DFT results

Compound  System  Method  Remark  log10 k_fwd (k_fwd in s⁻¹, adsorbed reactant) at 250 °C
a-HfO2 with 6.7 F/nm²  reaction HfCl4 → HfCl3* + Cl* at a full inhibitor layer of aniline (bound by aniline → aniline*; 3.3 per nm²), less one molecule per cell,, 1.19 nm² cell, gas at 10 Pa  transition-state theory on ωB97M-V//r2SCAN+rVV10  not checked against measurements; a lower path may exist; from a constrained structure, not a true saddle; one patch of a glass that a learned potential made; the rate leaves out the wait in a deeper state, so may be far too fast; the slab has a lower form; the top may be a constrained point on the way into the layer; the top of the way in, as none of the reaction's own was located; with estimated vibrations  6.4